Compound; Space group; Case; Functional; Remark; Result
SnGe2Se2Te; Cmc21; -; HSEsol; -; theoretical band gap 0.96 eV
PdNi2Al3; P4/mmm; (101) surface, 8.3 Å film; hybrid DFT (HSE06); doubtful: it includes the strain energy of another functional's geometry; surface energy 2.12 J/m2
tetragonal Cu2ZnSnS4; I-4; -; DFT-PBEsol; -; theoretical gap between filled and empty levels 0.131 eV
rhombohedral Sr3NiPtO6; R-3c; neutral F in an interstitial position (F_i), 44-atom cell; DFT (r2SCAN); -; "net spin moment of the cell 8.999 μB; largest spin moment on one atom 1.717 μB"